First-principles data

crystal; symmetry; case; theory; remark; result
CaBi2O4; C2/m; Mn on Ca's site; r2SCAN with HSE06 band edges; further charges may be stable; "(+1/+2) defect level above the top of the valence band 1.83 eV; (+1/+2) defect level below the bottom of the conduction band 1.08 eV; (0/+1) defect level above the top of the valence band 1.94 eV; (0/+1) defect level below the bottom of the conduction band 0.97 eV"
(001) Co2HoSi2 surface; I4/mmm, #139; top layer Ho, then Si and, on the other side, top layer Si, then 2 Co; r2SCAN meta-GGA; -; "mean surface excess energy per unit area 1.88 J/m2; mean direction-averaged surface stress (tensile positive) 0.3 N/m"
(001) ordered Cd0.5Zn0.5SiAs2 surface; I-4, #82; top layer half a layer of As, then ZnSi and, on the other side, top layer half a layer of As, then CdSi; r2SCAN meta-GGA; -; "mean surface excess energy per unit area 0.93 J/m2; lowest empty surface level below the bottom of the conduction band 0.45 eV; mean direction-averaged surface stress (tensile positive) 1.2 N/m"
Ca3BN3; P4/mmm, #123; -; r2SCAN meta-GGA; -; "E_hull 0.0 meV atom⁻¹; cohesive energy 5.10 eV/atom; volumetric mass density 2.82 g/cm3"
HoPdBi; F-43m; interstitial H; r2SCAN with HSE06 band edges; 4f levels left out; "(−1/0) defect level above the top of the valence band 0.01 eV; (−1/0) defect level below the bottom of the conduction band 0.13 eV"
(01-12) Ru3Hf2Sb2 surface; R3m, #160; top layer half a layer of Ru, then 2 Hf, from the bulk band edges; HSE06 hybrid DFT; -; electron affinity (EA) 2.49 eV
(001) CuFeSb surface; P4/nmm, #129; top layer Sb, then Cu; r2SCAN meta-GGA; -; surface relaxation Δz of the outer Sb atoms (relative to the slab center, outward positive) 0.13 Å
CaO; -; Schottky pair, rock-salt; RPA+ on r2SCAN's orbitals; not checked against measurements; unbound formation energy (fully charged constituents) 6.32 eV
Gd(NO3)(OH)2; P21; (100) surface, ending in 2 O over H, from the bulk band edges; r2SCAN+rVV10; -; electron affinity (EA) 3.53 eV
Zn0.125Mg0.875GeP2; I-42d; random alloy; HSE06 hybrid DFT; -; theoretical electronic band gap 2.10 eV
(100) Cu7YO12 surface; Im-3, #204; top layer 2 O, then 2 O and 4 Cu; r2SCAN meta-GGA; -; vacuum work function 6.64 eV
InTa(PO4)2(SO4); Cc; Cl on O's site, site 4a at 0.44 0.45 0.36, in the growth that favours it most; r2SCAN with HSE06 band edges; -; "E_f(q = +1, EF = E_VBM) -1.20 eV; E_f(q = 0, EF = E_VBM) 2.54 eV; E_f(q = -1, EF = E_VBM) 6.67 eV"
(11-21) SnIrTm surface; P-62m, #189; top layer IrSn, then Tm; r2SCAN meta-GGA; -; vacuum work function 4.25 eV
ZB GaAs; -; complex formed by a C-on-As substitution and the Ga vacancy; HSE06 hybrid DFT; "C_As–v_Ga(0) can rearrange into a lower defect; the host may rearrange around C_As–v_Ga(0); C_As–v_Ga can rearrange into a lower defect; v_Ga can rearrange into a lower defect"; "Eb (positive if bound) for EF at the VBM 0.08 eV; Eb (positive if bound) for neutral defects 0.08 eV"
(10-10) Co3Si surface; P6_3/mmc, #194; top layer CoSi, then 2 Co; r2SCAN meta-GGA; -; local magnetic moment of the topmost Co atoms 2.03 Bohr magnetons
(100) RuMnO4 surface; I4_1md, #109; top layer O, then MnRuO2; r2SCAN meta-GGA; -; surface relaxation Δz of the outer O atoms (relative to the slab center, outward positive) 0.03 Å
Bi3Ba; Pm-3m, #221; neutral Ba vacancy, Ba-rich regime; r2SCAN+rVV10; -; formation energy 3.12 eV
(105) In4AgMg5 surface; P4/mmm, #123; top layer In4AgMg5, then In4AgMg5; r2SCAN meta-GGA; -; surface relaxation Δz of the outer Ag atoms (relative to the slab center, outward positive) -0.06 Å
BiAlNi2Ti2; I-42d, #122; self-trapped electron polaron; r2SCAN meta-GGA; no self-trapped carrier was found; stabilisation energy of the self-trapped state 0.00 eV
(010) ordered Ba0.25Sr0.75ZrO3 surface; Pm, #6; top layer O, then O and 2 Zr, from the bulk band edges; r2SCAN meta-GGA; -; ionisation energy 5.84 eV
kesterite Cu2ZnSnSe4; I-4; Al on Sn's site; HSE06 hybrid DFT; -; "(−1/0) defect level above the top of the valence band 0.03 eV; (−1/0) defect level below the bottom of the conduction band 0.96 eV"
(11-20) SnCuLa3S7 surface; P6_3, #173; top layer La, then La and 2 S, from the bulk band edges; HSE06 hybrid DFT; -; ionisation energy 4.63 eV
florenskyite (FeTiP); -; (001) surface, top layer Fe, then P; r2SCAN meta-GGA; -; average surface stress (fxx + fyy)/2 (positive in tension) 1.4 N/m
monoclinic ZrO2; P21/c; Sc on Zr's site next to Si on Zr's site; HSE06 hybrid DFT; some electrons of Sc_Zr–Si_Zr(-3) may be the host's own; spin magnetic moment in the -3 charge state 0 Bohr magnetons